Calculated properties

When a complex of a La vacancy defect and an O vacancy defect in hexagonal lanthanum sesquioxide (most stable geometry for each charge state) is calculated with r2SCAN meta-GGA (remark: not checked against measurements), the (−2/−1) thermodynamic transition level above the valence band edge is 3.62 eV, the ∂(ε(-1/-2) − E_VBM)/∂P is -1 meV/GPa and the pressure coefficient of EC − ε(-1/-2) is 2 meV/GPa. We ran rev-vdW-DF2 on In on Si's site in free-standing monolayer MoSi2N4 (remark: a carrier spreads over the cell; such values missed their lab check) and found that its (−1/0) thermodynamic transition level above the valence band edge is 0.40 eV, its (−1/0) thermodynamic transition level below the conduction band edge is 1.37 eV and its ε(0/-1) − E_vac is -5.18 eV.